crystal, space group, system, functional, remark, result
the gas-phase dissociative ionization e⁻ + Zn(SiH3)2 → Zn(SiH3)⁺ + SiH3 + 2 e⁻, -, -, ωB97M-V//ωB97X-D3(BJ), not checked against measurements, 0 K thermochemical threshold energy 9.68 eV
2H-MoS2 (space group P63/mmc) doped with 2.3×10²¹ cm⁻³ phosphorus occupying 6.25% of the sulfur sites, -, "non-SOC calculation, bulk layered phase, ordered array of charge-neutral dopants, undoped lattice constants from r2SCAN+rVV10", HSE06 on r2SCAN+rVV10 geometries, this method missed its lab check, "calculated carrier-induced bandgap shift at matched hole density (undoped host, uniform neutralising background) -0.072 eV; hole optical effective mass (undoped host, same hole concentration, jellium background) 0.862 m_e; unscreened plasmon energy of the undoped host at matched hole density in a homogeneous neutralizing background 1.92 eV"
breakup of surface-bound CNH into adsorbed NH and a C adatom on the ruthenium/silicon-terminated (110) face of RuSi with the CsCl crystal structure, -, -, harmonic transition-state theory on RPBE//rev-vdW-DF2, -, log10 k_fwd (s⁻¹) at 200 °C -13.8; log10 k_fwd (s⁻¹) at 300 °C -9.5; log10 k_fwd (s⁻¹) at 400 °C -6.5; log10 of the backward rate constant in site⁻¹ s⁻¹ at 300 °C and unit coverages 0.1
amorphous In-Ga-Zn oxide (In:Ga:Zn = 3:2:1), -, "In atom (with a share of the trapped electrons; neighbours O at 2.20, 2.21, 2.30, 2.31 and 2.33 Å; nearest metal In at 2.85 Å; 4.74 Å from the defect) at interstitial H (charge -1; as a hydroxyl; nearest metals Zn at 2.6 Å, Ga at 2.6 Å, In at 2.8 Å, Ga at 2.9 Å and Zn at 3.3 Å)", LAK on r2SCAN geometries, "such values missed their lab check, which had only other elements; a learned potential made the glass; metals trap two of the electrons, and in HSE06 such forms are almost never as stable as charge +1; includes a lasting rearrangement of the glass", ¹¹⁵In nuclear quadrupole coupling constant (C_Q) 214 MHz; quadrupole asymmetry parameter η 0.64
AlN (aluminum nitride), #186, "ordered alloy with indium at a site fraction x = 1/8 on the aluminum sublattice, wurtzite phase, neutral Al7InN8 cell with P3m1 symmetry, under uniaxial tensile stress in the [0001] direction", DFT (r2SCAN), -, shortest Al–N bond length at peak stress among bonds present in the unstrained crystal 1.88 Å; maximum Al–N bond length at peak stress (bonds as defined in the unstrained crystal) 2.36 Å; shortest In–N bond length at peak stress among bonds present in the unstrained crystal 2.13 Å; maximum In–N bond length at peak stress (bonds as defined in the unstrained crystal) 2.27 Å
O_i in a-InGaZnO4 (quench rate 3 K/ps), -, "charge 0, as a peroxide ion, with O bonded to Ga at 2.06 Å, In at 2.37 Å, In at 2.44 Å, and O bonded to Ga at 1.86 Å, In at 2.44 Å", DFT (r2SCAN), a learned potential made the glass, d_O–O 1.492 Å; highest harmonic LVM wavenumber of the defect in a rigid host 882 cm⁻¹; average Bader effective charge of the O in question -0.73 e
"aqueous oxidation of the Si-H bond of SiH-H on an edge of a ten-atom cage cut from silicon and capped with H, as on a (100) face (a cluster model of silicon) by HO2⁻", -, "reactants plus 3 explicit H2O, etchant conc. 1 M, multistep oxidative route", ωB97M-V/C-PCM//B3LYP-D4, this method missed its lab check, "relative Gibbs energy of the pre-reactive complex (25 °C, separated reactants as zero) 27.0 kJ mol⁻¹; ΔG of TS1 for Si-O bond formation at 25 °C with respect to the separate reactants 33.4 kJ mol⁻¹; free energy of the adduct intermediate relative to the isolated reactants at 25 °C 5.6 kJ mol⁻¹; G(product complex) − G(separated reactants) at 25 °C -413.0 kJ mol⁻¹"
the reaction Rh(cod)(Cp)* + O* → Rh(cyclo[CH2CH2CHCHCH2CHCHCH])(Cp)* + OH* on Rh(111), -, "cod: 1,5-cyclooctadiene", harmonic transition-state theory on r2SCAN+rVV10//rev-vdW-DF2, the same calculation in rev-vdW-DF2 missed its lab check on barriers; a bond is so stretched that an adsorbate may be little more than its pieces; DFT didn't follow the whole path; the slab's lower magnetic state isn't used, log10 of the backward rate constant in site⁻¹ s⁻¹ at 300 °C and unit coverages -12.3
interstitial C near the SiO2/4H-SiC interfaces on both polar faces, -, "6.1 Å into the 4H-SiC from interface 2, the C face, (000-1), of 4H-SiC against SiO2, bonded to 1 C + 2 Si at charge +2, bonded to 4 Si at charge -2, Fermi level at the VBM of 4H-SiC, against graphite", HISS, one site in one model; a lower state of another sort isn't counted; the defect moves or rebonds away from this site; not checked against measurements, defect formation energy in charge state -1 9.47 eV
a free-standing (111) film of 5 cation layers cut from polar orthorhombic (Pca21) Hf0.5Zr0.5O2, -, "polar axis c, Hf and Zr in alternate planes, with 3 NH3 taken up on each face per 45 Å² cell", r2SCAN on r2SCAN+rVV10 geometries, not checked against measurements; sensitive to the arrangement of H, "difference in vacuum energy level, positively poled face minus negatively poled face -1.34 eV"
"strontium-doped HfO2 in the polar Pca2_1 phase, Sr on 3.12% of cation sites with compensating V_O on 1.56% of O sites", -, "film constrained in plane to the (001) net of the polar phase, biaxially strained by 0%, own lowest-energy orientation, alloy modeled by one Hf31SrO63 SQS", r2SCAN+rVV10, -, "crystal volume per cation-sublattice site 33.36 Å^3; average in-plane normal stress, (σ_1 + σ_2)/2, tension positive 0.0 GPa"
CHCHCHCHC(C)O on the (211) surface of iridium, -, -, rev-vdW-DF2, -, "d(C_ads–Ir_surf), shortest 2.00 Å; longest C-C bond length in the adsorbate 1.52 Å; C–O bond length in the adsorbate 1.22 Å"
fcc Rh(111) / δ-Ni2Si(010) junction, -, "stacking from bottom to top, 11:2 coincidence cell, strain ≤ 1.7%, close-packed rows rotated by 1° from one crystal to the next", PBEsol + Landauer transport, the same calculation in r2SCAN missed its lab check on sharp joins of pure metals; an idealized interface, "ASR (area-specific resistance) 1.08 fΩ m²; mean reflection coefficient for electrons arriving from the bottom Rh layer 77.6 %; mean electron reflection probability, upper Ni2Si side 27.9 %; Landauer G/A 0.4907 ×10¹⁵ S/m²"
Si•(Si₂Ge) dangling bond near the HfO2/SiO2/Si0.75Ge0.25(001) interface with the Si0.75Ge0.25 held to the Si in-plane lattice, -, "0.4 Å into the Si0.75Ge0.25 from interface 1, the upper (001) face of Si0.75Ge0.25 against SiO2, total charge 0, reaction: Si• + H2 → Si-H + H", RPBE, "one path at one site in one model; the released atom ends up bonded, not free; a higher saddle may be missing; the same calculation in HSE06 missed its lab check", forward energy barrier 1.43 eV
gas-phase reaction e + ZnCl2(NH3) → NH3⁺ + ZnCl2 + 2e, -, -, PBE0-D3(BJ)//ωB97X-D3(BJ), not checked against measurements, 0 K thermochemical threshold energy 10.88 eV
"fluorinated wz-ZnO(10-10), 11.9 F nm⁻²", -, "reaction Zn(NMe2)* + F* → Zn vacancy + ZnF(NMe2)(g) at a top Zn atom (originally bonded to 4 F and 1 O), 1.34 nm² supercell", RPBE//r2SCAN+rVV10, "not checked against measurements; the surface is metastable, as it has a lower form", E_des of the etch product 1.19 eV
formation of the MoHCl3⁺/H⁻ ion pair in electron collisions with free MoH2Cl3 molecules, -, -, B2GP-PLYP-D3(BJ)//ωB97X-D3(BJ), not checked against measurements, 0 K thermochemical threshold energy 10.10 eV
gaseous YCl3(NH3), -, name: amminetrichloroyttrium, binary-encounter-Bethe (BEB) theory on Hartree-Fock orbitals with an ωB97M-V threshold, not checked against measurements; Hartree-Fock's electronic state may differ from DFT's, electron-impact total ionization cross section (TICS) at 100 eV 15.5 Å²; electron-impact total ionization cross section (TICS) at 200 eV 12.1 Å²; electron-impact total ionization cross section (TICS) at 500 eV 7.01 Å²; electron-impact total ionization cross section (TICS) at 1000 eV 4.22 Å²
monoclinic HfO2(010) between Pt(111) electrodes, -, O atom (bonded to 2 Hf at 2.00 to 2.06 Å and 1 Pt at 2.07 Å; 2.0 Å into the monoclinic HfO2(010) from the electrode's outer plane) in a stack, LAK ΔSCF on r2SCAN geometries, atoms' shifts narrowly missed their lab check; one small model of the interface; the shift's zero is unsure by a few tenths of an eV, "O 1s BE shift (reference: mean peak position in monoclinic HfO2(010), 3–5.5 Å from the metal) -0.45 eV"
two-atom system of uncharged Na and Zn in free space, -, "ΔE = E_pair − ΣE_atom, lowest electronic state identified", scalar-relativistic ωB97M-V, not checked against measurements, potential energy of interaction with the atoms 0.15 Å apart 11040.6 eV; potential energy of interaction with the atoms 0.2 Å apart 6324.6 eV; potential energy of interaction with the atoms 0.25 Å apart 4042.2 eV; potential energy of interaction with the atoms 0.3 Å apart 2656.2 eV; potential energy of interaction with the atoms 0.35 Å apart 1789.9 eV; potential energy of interaction with the atoms 0.4 Å apart 1246.3 eV
an O vacancy near the interface of amorphous HfO2 on monolayer WS2, -, "2.1 Å into the amorphous HfO2 from interface 1, at a site bonded to 3 Hf", HSE06+D3(BJ), one site in one model, "total spin magnetization in charge state +2 0.00 Bohr magnetons; shortest Hf···Hf separation across the vacancy, charge state +2 3.28 Å"
ZnSe, F-43m, "antiphase boundary on (110), after sliding sideways from the ideal structure, under 2% tensile biaxial strain in the plane", PBEsol on r2SCAN geometries, not checked against measurements, fault energy per unit area 1663 mJ/m²
c-silicon, -, substitutional Ni impurity (NiSi), DFT (r2SCAN), -, "nearest-neighbour Ni–Si distance, charge state 0 2.21 Å; off-center displacement of Ni (charge state 0) 0.22 Å; nearest-neighbour Ni–Si distance, charge state -1 2.21 Å; off-center displacement of Ni (charge state -1) 0.18 Å"
hcp Ru(0001) / 1 atomic plane of bcc Mo(110) / hcp Ru(0001) junction, -, "bottom layer first, near-coincidence cell with 15, 14 and 15 surface unit cells, strain no more than 1.8%, twist angles between neighbouring crystals' close-packed directions θ_1 = 11°, θ_2 = 11°", DFT (r2SCAN), an idealized interface; a layer is distorted or partly rebuilt, "electrons lost per unit area by the lower Ru (Bader analysis, negative if gained) -3.4 e/nm²; net Bader charge of the Mo normalized to interface area 6.7 e/nm²; areal Bader charge density of the top Ru -3.4 e/nm²"
Ge in place of one Rh atom 0.8 Å below the Si-terminated MnP-type RhSi(011) surface, -, "axes b < a < c, Ge relaxes off the site", RPBE on rescaled rev-vdW-DF2 geometries, "the same calculation in rev-vdW-DF2 missed its lab check on pure metals; metastable, as the impurity lies lower away from the site", E_f(Ge_Rh) with respect to solid Ge and Rh 1.90 eV
clean W(110), -, "reaction MoCl5 → MoCl4* + Cl* at a full inhibitor layer of acetylacetone (enol) (bound by Hacac → C5H7O2* + ½ H2; 2.7 per nm²), 1.48 nm² supercell, gas pressure 10 Pa", transition-state theory on r2SCAN+rVV10, "not checked against measurements; an unconfirmed saddle; other bonds change too; the inhibitors move aside, over an unknown barrier; the product can fall back, so it assumes a further step that takes 1 s; with estimated vibrations", "lg(r_net / s⁻¹) per site, competing pathways excluded, T = 250 °C 2.5; lg(r_net / s⁻¹) per site, competing pathways excluded, T = 400 °C -0.2; lg(r_net / s⁻¹) per site, competing pathways excluded, T = 550 °C -2.7"
second transition state in the aqueous cleavage of the Si-N bond of Si(OSiH3)(NH2)2-NHSiH3 (a cluster model of silicon oxynitride) by HF, -, "3 further explicit waters, etchant at 1 mol/L, associative path; at this point: Si-O forms and 2 H transfers", ωB97M-V/SMD//B3LYP-D4, -, Wiberg bond order between the central Si and the leaving N 0.76; partial charge on the central Si from IAO population analysis 1.86 e; leaving-nitrogen IAO charge -1.20 e; Wiberg bond order of the Si–O bond being formed 0.05
breaking of the silicon-hydrogen bond in Si(GeH3)2F-H (a molecular model of SiGe) by the F⁻ ion in water, -, "extra explicit waters: 3, etchant: 1 M, mechanism: associative", LC-ωPBE-D3(BJ)/SMD//B3LYP-D4, this method missed its lab check, "Δ‡G at 25 °C (greatest increase from the reactants or any preceding local minimum) 104.7 kJ mol⁻¹; log10 k (Eyring, per bond, k in s⁻¹, 25 °C, 1 M etchant) -5.6"
the gas-phase dissociation InCl(NH2) → In(NH2) + Cl, -, -, ωB97M-V//ωB97X-D3(BJ), not checked against measurements, energy required to break the bond at T = 0 K 2.28 eV
"GaN (wurtzite), Y content 16.7% of cation sites", -, "(0001) film, -3% epitaxial strain, one Ga40Y8N48 SQS supercell", r2SCAN+rVV10, -, crystal density 6.114 g/cm^3; effective polar phonon frequency perpendicular to c 539 cm⁻¹; effective polar phonon frequency (∥ c) 505 cm⁻¹
the reaction Mo((CH3)3CNH)(NH3)* → Mo((CH3)3CNH)(NH2)* + H* on Mo/N-terminated β-Mo2N(001), -, -, r2SCAN+rVV10//rev-vdW-DF2, this method puts whole depositions too far uphill; the program warned about an electronic state, ΔE of reaction with adsorbates at infinite separation -1.20 eV
CuAu-type In0.5Ga0.5As, -, "Nb on the Ga site (NbGa), total spin moment of 1 μB in the +1 charge state and 2 μB in the 0 charge state", hybrid DFT (HSE06), such values missed their lab check, emission bandwidth at 0 K for hole capture by a center of charge 0 0.12 eV